First-principles data

cubic BaSnO$_{3}$(100) with a cubic C(100) overlayer by r²SCAN+rVV10 → work of separation 3.35 J/m2, d$_{min}$ (film–substrate) 1.42 Å
cubic Au(110) with an orthorhombic YGe$_{3}$(010) overlayer, coincidence cell 3 by r²SCAN+rVV10 → work of separation 3.03 J/m2, d$_{min}$ (film–substrate) 2.63 Å, interfacial contact potential -2.47 eV
hexagonal ZnO(11$\bar{2}$0) with a monoclinic HfZrO$_{4}$(10$\bar{2}$) [ferroelectric hafnia (210)] overlayer by r²SCAN+rVV10 → work of separation 1.55 J/m2, d$_{min}$ (film–substrate) 1.97 Å, interface dipole (ID) 0.336 eV
cubic Pd$_{3}$Sn(111) deposited on tetragonal BaS$_{3}$(001) by r²SCAN+rVV10 with HSE06 band edges (remark: this method failed a lab check: a barrier's change between two metals on one substrate) → n-SBH 1.07 eV, p-SBH 1.38 eV
cubic BaSnO$_{3}$(100) covered by rhombohedral KErTe$_{2}$(10$\bar{1}$4) by r²SCAN+rVV10 with HSE06 band edges (remark: 4f levels left out) → VBO (KErTe$_{2}$ relative to BaSnO$_{3}$) 3.38 eV, CBO (KErTe$_{2}$ relative to BaSnO$_{3}$) 2.44 eV
tetragonal MgF$_{2}$(110) with a monoclinic TiS$_{3}$(10$\bar{1}$) overlayer, coincidence cell 2 by r²SCAN+rVV10 → work of separation 0.314 J/m2, d$_{min}$ (film–substrate) 2.68 Å, interface dipole (ID) 0.0378 eV
monolayer PbO stacked on monolayer PdS$_{2}$ by r²SCAN+rVV10 → interlayer adhesion energy 13.7 meV Å⁻², interlayer spacing 3.38 Å, interfacial dipole shift -0.224 eV
P-31m Ta2N(10-10) on F-43m BeS(110) by r²SCAN+rVV10 with HSE06 band edges (remark: this method failed a lab check: a barrier's change between two metals on one substrate) → n-SBH 1.49 eV, p-SBH 2.59 eV
hexagonal MgTe(11$\bar{2}$0) with a hexagonal Ti$_{2}$GaC(0001) overlayer by r²SCAN+rVV10 → d$_{min}$ (film–substrate) 2.75 Å, interface dipole (ID) 0.806 eV
GeSc$_{5}$Te$_{4}$ (I4/m, No. 87), partner: MgO(001) by a learned potential, on a structure that it relaxed and DFT didn't → W$_{ad}$ on MgO(001) (MLIP energies and relaxed geometry, no DFT relaxation) 0.29 J/m2, wetting ratio with the (001) surface of MgO predicted by a machine-learning force field on a geometry optimised by that force field and not by DFT 0.25, interface energy with MgO(001) (MLIP, on an MLIP-relaxed structure without DFT relaxation) 1.46 J/m2
monolayer SrFI stacked on monolayer HfSSe by r²SCAN+rVV10 with HSE06 band edges (remark: this method failed a lab check: barrier for holes) → VBO (HfSSe relative to SrFI) 1.02 eV
tetragonal VNi$_{3}$(112) with a tetragonal In(101) overlayer by r²SCAN+rVV10 → work of separation 2.71 J/m2, d$_{min}$ (film–substrate) 2.48 Å, interfacial contact potential -1.17 eV